First-principles data

Within DFT-r2SCAN, tetragonal RbCO (space group I4/mmm) is found to have a density-of-states mass of conduction electrons of 0.65 m_e, a Nc at 300 K of 1.3e+19 per cm³, a ΔE to next CB of 1.59 eV, a hole effective mass of 3.3 m_e, a valence-band density-of-states effective mass of 12 m_e and an effective valence band density of states (300 K) of 1.1e+21 per cm³.
cubic AuGaCr4S8 (space group F-43m) was studied in DFT-r2SCAN, where its density-of-states mass of conduction electrons equals 0.45 m_e, its Nc at 300 K equals 7.7e+18 per cm³, its splitting between the lowest CB and the next like-spin CB equals 0.46 eV, its hole effective mass equals 2.7 m_e, its valence-band density-of-states effective mass equals 5.7 m_e and its effective valence band density of states (300 K) equals 3.4e+20 per cm³.
Within DFT-r2SCAN, AgCdF4 (space group I4/mcm) is found to have a density-of-states mass of conduction electrons of 28 m_e, a Nc at 300 K of 3.8e+21 per cm³, a splitting between the lowest CB and the next like-spin CB of 0.00 eV, a valence-band density-of-states effective mass of 34 m_e, an effective valence band density of states (300 K) of 4.9e+21 per cm³ and a splitting between the top valence band and the next same-spin band of 0.00 eV.
Within DFT-r2SCAN, monoclinic GdMo2SbO9 (space group C2/c) is found to have a density-of-states mass of conduction electrons of 3.0 m_e, a Nc at 300 K of 1.3e+20 per cm³, a splitting between the lowest CB and the next like-spin CB of 0.00 eV, an absolute energy difference between the majority- and minority-spin conduction band edges of 0.02 eV, a hole effective mass of 14 m_e and a valence-band density-of-states effective mass of 8.7 m_e.
Within DFT-r2SCAN, Li2PbO3 (space group C2/c) is found to have a density-of-states mass of conduction electrons of 0.37 m_e, a Nc at 300 K of 5.7e+18 per cm³, a ΔE to next CB of 3.59 eV, a hole effective mass of 1.7 m_e, a valence-band density-of-states effective mass of 3.8 m_e and an effective valence band density of states (300 K) of 1.9e+20 per cm³.
monoclinic GaAtCl (space group C2/m) was studied in r²SCAN+rVV10, where its density-of-states mass of conduction electrons equals 0.72 m_e, its Nc at 300 K equals 1.5e+19 per cm³, its ΔE to next CB equals 1.06 eV, its hole effective mass equals 0.92 m_e, its valence-band density-of-states effective mass equals 1.2 m_e and its effective valence band density of states (300 K) equals 3.4e+19 per cm³.
trigonal Ba3NpHf2O9 (space group P-3m1) was studied in DFT-r2SCAN, where its density-of-states mass of conduction electrons equals 17 m_e, its Nc at 300 K equals 1.7e+21 per cm³, its splitting between the lowest CB and the next like-spin CB equals 0.19 eV, its hole effective mass equals 18 m_e, its valence-band density-of-states effective mass equals 15 m_e and its effective valence band density of states (300 K) equals 1.5e+21 per cm³.
Within r²SCAN+rVV10, trigonal Zr3TeI7 (space group P3m1) is found to have a density-of-states mass of conduction electrons of 2.3 m_e, a Nc at 300 K of 8.5e+19 per cm³, a splitting between the lowest CB and the next like-spin CB of 0.14 eV, an absolute energy difference between the majority- and minority-spin conduction band edges of 0.38 eV, a hole effective mass of 7.7 m_e and a valence-band density-of-states effective mass of 6.4 m_e.